Computed values

Calculations on the gas-phase reaction AsH2(iPr) → AsH2 + iPr with r2SCAN-D4//PBE0-D3(BJ) yield a bond-breaking enthalpy at 298 K of 218.6 kJ mol⁻¹.